1. rhombohedral antimony [R-3m], at 1.5 GPa: PBEsol (remark: doubtful) density of electronic states g(E) within roughly 0.2 eV on either side of the Fermi level 0.103 states/eV per atom, intraband plasma frequency ω_p (isotropic average) 2.885 eV, intraband plasma frequency ω_p (E ∥ ab) 3.225 eV
2. Nb3 Ti1 [P4/mmm], on the lattice of TiW3: PBEsol mean nearest-neighbour (NN) spacing 2.723 Å, mean distance d_avg of the 8 nearest atoms from the Nb site 2.724 Å
3. AlYO3 [P3m1]: PET-OMAD-S (machine-learned potential) stiffness matrix element C44 48.31 GPa, Poisson's ratio (Voigt–Reuss–Hill average) 0.328, isotropic aggregate V_P 5.165 km/s, shear sound speed (polycrystalline) 2.613 km/s, elastic-constant Debye temperature T_D 382.4 K [experimental value: AlYO3 (perovskite structure, Pnma): longitudinal speed of sound 8.12 km/s (polycrystal), transverse speed of sound 4.57 km/s (polycrystal)]
4. tetragonal yttrium dicarbide, -1% uniaxial strain along [001]: r²SCAN intrinsic resistivity at 300 K 14.1 μΩ-cm [experimental value: unstrained YC2 (I4/mmm): resistivity 30 μΩ cm]